First-principles data

CH<sub>3</sub>OH* → CH<sub>3</sub>* + OH* step on acac-precovered Rh(111) (1.3 acac nm⁻²), 1.57 nm² cell, acac: acetylacetonate by r2SCAN+rVV10//rev-vdW-DF2 (remark: the same calculation in rev-vdW-DF2 missed its lab check on clean surfaces' barriers; the slab's lower magnetic state isn't used) => activation energy from the adsorbed reactant 2.04 eV, reverse activation barrier from the separately adsorbed products 2.29 eV, transition-state level on the energy profile, with the gas-phase reactant as zero 1.03 eV
elementary step CH<sub>3</sub>CH(CH<sub>3</sub>)OH* ⟶ CH<sub>3</sub>CH(CH<sub>2</sub>)OH* + H* on a Ru(0001) surface precovered with 4-isopropyltoluene at 0.6 nm⁻², 1.59 nm² cell, cymene: p-cymene by RPBE//rev-vdW-DF2 (remark: the reactant is unbound in this method, so this means little) => activation energy from the adsorbed reactant 1.00 eV
bond-breaking step NH<sub>3</sub>* → NH<sub>2</sub>* + H* on iodine-precovered molybdenum (110), 6.2 I nm⁻², periodic surface cell of 1.12 square nanometres by rev-vdW-DF2 (remark: this method missed its lab check on clean surfaces' barriers) => activation energy from the adsorbed reactant 1.00 eV, reverse activation barrier from the separately adsorbed products 1.57 eV, transition-state destabilization relative to the clean surface, both energies referenced to the gas (positive = less stable) 0.47 eV
the reaction Ir(MeCp)(chd)* → Ir(cyclo[C(CH2)CHCHCHCH])(chd)* + H* on Ir(211) precovered with 7.7 NH per nm², 1.82 nm² cell, chd: 1,3-cyclohexadiene by RPBE//rev-vdW-DF2 (remark: an adsorbate's ring lies on the surface, and has nearly left its metal; the reactant is unbound in this method, so this means little) => activation energy from the adsorbed reactant 1.09 eV